Computed values

boron nitride (BN) (P6_3/mmc, no. 194) was studied in rVV10, where its unit-cell parameter a equals 2.516 angstrom, its volumetric mass density equals 2.248 g/cm3 and its mean nearest-neighbor separation equals 1.452 angstrom. Measurements on BN (P63/mmc) find a = 2.51, c = 6.69 Å (hexagonal, graphite type, 298 K) and a density of 2.255 g/cm³ (hexagonal, specific gravity).

Within r2SCAN, HfSi3C4 (P3m1, no. 156) (5 GPa) is found to have a unit-cell parameter a of 3.152 angstrom, a lattice constant c of 21.13 angstrom, a volumetric mass density of 5.675 g/cm3, a mean nearest-neighbor separation of 1.917 angstrom, a min. C–1NN distance of 1.857 angstrom and a maximum first-shell bond length around carbon of 2.156 angstrom.